Within r2SCAN+rVV10, the reaction Si-O + HF → Si-F + H-O of one molecule with one Si-O bond in a-SiO2 (at one 1.65 Å bond picked for a low product, with the attacked Si bonded to 4 O, and the leaving O to 2 Si at an angle of 157° to the bond, before the molecule comes) (remark: a learned potential made the glass) is found to have a net Bader charge of the silicon atom under attack of 3.27 e and a Bader charge q(O) of the leaving atom of -1.64 e.
Within RPBE//rev-vdW-DF2, atomic N adlayer on Ni(111) (0.85 nm² cell) (remark: not checked against measurements) is found to have a mean energy of formation per adsorbate from N2(g) at 1.2 per nm² of 0.20 eV, a mean energy of formation per adsorbate from N2(g) at 4.7 per nm² of 0.23 eV, a mean energy of formation per adsorbate from N2(g) at 7.1 per nm² of 0.36 eV and a mean energy of formation per adsorbate from N2(g) at 18.9 per nm² of 1.83 eV.
O on an interstitial site at the (211) twin boundary in C11b-structured MoSi2 (one solute atom per 0.85 nm²) was studied in DFT (r2SCAN) (remark: not checked against measurements), where its Rice-Wang change in work of separation per solute atom, solute left in its as-cleaved position (negative if embrittling) equals -1.90 eV, its change in ideal work of separation per area, solute remaining where cleavage leaves it equals -0.36 J/m² and its ΔEFS, interstitial solute from bulk MoSi2 to the cleaved surface, solute not relocated after cleavage (negative if bound) equals -4.12 eV.
SiI2CH2CHCH2* → CH2CHCH2* + SiI2* on Si-terminated PtSi(011) (lattice parameters b < a < c) was studied in r2SCAN+rVV10//rev-vdW-DF2 (remark: not checked against measurements), where its energy of reaction with all species adsorbed separately equals 0.48 eV.
Within ωB97M-V/SMD//B3LYP-D4 with no outer waters, [Ti(SO3)(OH)2(H2O)2] dissolved in water (distorted octahedral, singlet, ligand bound by 2 O; ligand, in any protonation state: sulfite) is found to have a Ti partial atomic charge (IAO) of 1.45 e, a q_IAO(SO3 ligand) of -1.18 e, an average IAO charge per hydroxide ligand of -0.32 e, an average intrinsic atomic orbital (IAO) charge per coordinated water molecule of 0.18 e and an IAO partial charge of the most positively charged hydrogen atom of 0.447 e.
the aqueous conversion of [CrO2F2(H2O)] (trigonal bipyramidal, singlet) to [CrO2F2(H2O)2] (octahedral, singlet) (balanced by liquid water) was studied in ωB97M-V/SMD//B3LYP-D4 with 12 explicit outer waters and a learned potential's vibrations (remark: not checked against measurements; unsure by about 10 kJ/mol), where its standard Gibbs energy difference (products − reactants) at 25 °C equals 13.0 kJ/mol.
The reaction HfI4 → HfI3* + I* on amorphous MoO3 with 4.1 OH per nm² (a model of molybdenum's native oxide) (1.46 nm² cell, gas at 10 Pa) was studied in transition-state theory on rev-vdW-DF2//r2SCAN+rVV10 (remark: this method missed its lab check on sticking probabilities; a higher saddle may lie on the way; includes a rearrangement of the surface; no saddle was found; one patch of a glass that a learned potential made; the path is probably at a poor site; the product can fall back, so it assumes a further step that takes 1 s), where its log10 of the site-normalised net rate (s⁻¹) at 150 °C, parallel reactions not considered equals -1.2, its log10 of the site-normalised net rate (s⁻¹) at 250 °C, parallel reactions not considered equals -3.7, its log10 of the site-normalised net rate (s⁻¹) at 350 °C, parallel reactions not considered equals -5.4 and its log10 of the site-normalised net rate (s⁻¹) at 450 °C, parallel reactions not considered equals -6.6.
Within DFT (r2SCAN), the Si adatom on Ni-terminated δ-Ni2Si(100) (ideal cut, lowest-energy termination) (remark: not checked against measurements) is found to have an E_form^eff (T = 300 °C, vs. bulk crystal at exact stoichiometry) of 0.57 eV.
A silicon–oxygen defect pair (Si_{Hf}–O_{i}) in ordered Hf0.5Zr0.5O2 [Pc, monoclinic] (an ordered alloy, in its lowest form at each charge) was studied in hybrid DFT (HSE06) (remark: not checked against measurements), where its Fermi level above EV at which the stable charge state changes between 0 and -2, for a hydrostatic volume change of -1.5% equals 2.328 eV, its Fermi level above EV at which the stable charge state changes between 0 and -2, for a hydrostatic volume change of +1.5% equals 2.272 eV, its CTL (0/-2) referenced to the valence band edge, -2% in-plane biaxial strain on (001) equals 2.025 eV, its CTL (0/-2) referenced to the valence band edge, +2% in-plane biaxial strain on (001) equals 2.473 eV, its thermodynamic transition level ε(0/-2) relative to the valence band maximum, uniaxial stress along [100] giving -1% strain equals 2.269 eV and its thermodynamic transition level ε(0/-2) relative to the valence band maximum, uniaxial stress along [100] giving +1% strain equals 2.328 eV.
Within transition-state theory on ωB97M-V//r2SCAN+rVV10, the reaction [C5H7O2]* + HfCl4 → Cl* + [C5H7O2]HfCl3* at a full inhibitor layer of acetylacetone (enol) (bound by Hacac + OH* → C5H7O2* + H2O; 3.3 per nm²) on a-HfO2 (6.7 OH/nm²) (1.19 nm² cell, gas at 10 Pa) (remark: not checked against measurements; from a constrained structure, not a true saddle; in the adsorbed product the ligand only bridges to the surface; one patch of a glass that a learned potential made; the product can fall back, so it assumes a further step that takes 1 s; the top may be a constrained point on the way into the layer; with estimated vibrations) is found to have a log10 of the site-normalised net rate (s⁻¹) at 150 °C, parallel reactions not considered of 4.1, a log10 of the site-normalised net rate (s⁻¹) at 250 °C, parallel reactions not considered of 3.4 and a log10 of the site-normalised net rate (s⁻¹) at 350 °C, parallel reactions not considered of 0.7.
A freestanding [100]-oriented nanowire, 0.76 nm in diameter, of titanium monosilicide [Pnma, orthorhombic] (20 atoms per repeat, as Ti10Si10) was studied in PBEsol on rescaled r2SCAN geometries (remark: functionals differ widely on its moments), where its maximum atomic magnetic moment equals 0.00 Bohr magnetons.
Within B2GP-PLYP-D3(BJ)//ωB97X-D3(BJ), the gas-phase dissociative electron attachment e⁻ + GaCl2(OPh) → GaCl(OPh) + Cl⁻ (remark: not checked against measurements) is found to have a minimum energy thermochemically required for the reaction at 0 K of 0.63 eV.